DFT results

Task: estimate the harmonic transition-state theory on r2SCAN+rVV10//rev-vdW-DF2 result for the dissociation of adsorbed MoCl$_5$ into adsorbed MoCl$_4$ and Cl on CH$_3$-precovered Mo(321) (7.2 CH$_3$ per nm²) (1.11 nm² surface supercell) (remark: the same calculation in rev-vdW-DF2 missed its lab check on clean surfaces' barriers; the layer rearranges into a higher form than its reference, and a lower one may exist; the search may have missed a lower arrangement of the layer; may be too fast, as any rise to the separated fragments isn't counted).
Answer: log10 of the forward rate constant in s⁻¹ (200 °C) 8.5, log10 of the forward rate constant in s⁻¹ (300 °C) 9.2, log10 of the forward rate constant in s⁻¹ (400 °C) 9.7 and log10 of the reaction probability per collision from the gas (300 °C, if the layer doesn't block it) 0.0

Task: estimate the harmonic transition-state theory on rev-vdW-DF2 result for the reaction N2H4* → 2 NH2* on Ir(211) precovered with 12.8 F per nm² (1.09 nm² cell) (remark: this method missed its lab check on clean surfaces' barriers; the layer rearranges into a higher form than its reference, and a lower one may exist).
Answer: log10 of the forward rate constant in s⁻¹ (200 °C) -0.5, log10 of the forward rate constant in s⁻¹ (300 °C) 2.0, log10 of the forward rate constant in s⁻¹ (400 °C) 3.8 and log10 of the backward rate constant in s⁻¹ (300 °C, per site at unit coverages) 1.5

Task: estimate the harmonic transition-state theory on optB88-vdW//rev-vdW-DF2 result for Rh(CH$_2$CHCH$_2$)$_3$* dissociation to Rh(CH$_2$CHCH$_2$)$_2$(CH$_2$CHCH)* + H* at the (100) surface of rhodium (remark: the same calculation in rev-vdW-DF2 missed its lab check on barriers; a bond is so stretched that an adsorbate may be little more than its pieces; it probably has a faster way to split).
Answer: log10 of the forward rate constant in s⁻¹ (200 °C) 11.2, log10 of the forward rate constant in s⁻¹ (300 °C) 11.6, log10 of the forward rate constant in s⁻¹ (400 °C) 11.8 and log10 of the backward rate constant in s⁻¹ (300 °C, per site at unit coverages) 6.6

Task: estimate the harmonic transition-state theory on r2SCAN+rVV10//rev-vdW-DF2 result for the reaction Ru(C2H5)Cp(CO)2* → Ru(C2H5)Cp(CO)* + CO* on Ru(10-15) precovered with 11.8 H per nm² (1.69 nm² surface supercell) (remark: the same calculation in rev-vdW-DF2 missed its lab check on clean surfaces' barriers; the saddle has no imaginary mode on a rigid slab; may be too fast, as any rise to the separated fragments isn't counted).
Answer: log10 of the forward rate constant in s⁻¹ (200 °C) 10.7, log10 of the forward rate constant in s⁻¹ (300 °C) 11.1, log10 of the forward rate constant in s⁻¹ (400 °C) 11.3 and log10 of the reaction probability per collision from the gas (300 °C, if the layer doesn't block it) 0.0

Q: What does harmonic transition-state theory on optB88-vdW//rev-vdW-DF2 give for the reaction Ni(dmap)* → Ni* + dmap* on Al-terminated NiAl(100) (dmap: 1-dimethylamino-2-propoxide) (remark: the same calculation in rev-vdW-DF2 missed its lab check on barriers)?
A: The log10 of the forward rate constant in s⁻¹ (200 °C) is 6.9, the log10 of the forward rate constant in s⁻¹ (300 °C) is 8.1, the log10 of the forward rate constant in s⁻¹ (400 °C) is 8.8 and the log10 of the backward rate constant in s⁻¹ (300 °C, per site at unit coverages) is 9.3.